(11-20) As1 Ga1 In1 P1 surface (R3m)
functional: r2SCAN+rVV10
electron affinity at the semilocal level: 4.53 eV
ionization potential (semilocal DFT): 4.88 eV

O32 Pd23 Pt1 Sr8 (I-4m2)
functional: r2SCAN
B_0: 174 GPa

Bi2 Ga1 In1 (P4/nmm)
functional: r2SCAN+rVV10
V/N: 29 Å³/atom

corundum-type titanium(III) oxide (R-3c)
functional: HSE06
computed bandgap: 0.4 eV
experimental value: band gap = 0.1 eV (corundum, approximate, low-temperature insulating phase)

(10-12) Al2 Ge2 Y1 surface (P-3m1)
functional: RPBE
non-dissociative N2 adsorption energy with the RPBE functional: -0.20 eV

zinc metasilicate ilmenite
functional: HSE06
computed direct gap E_g^dir: 6.17 eV

LaGd2Ni9 (R-3m), (01-12) surface
functional: r2SCAN
surface energy σ: 1.7 J/m2

In1 La1 O1 (P4/nmm)
functional: r2SCAN+rVV10
B_0: 60 GPa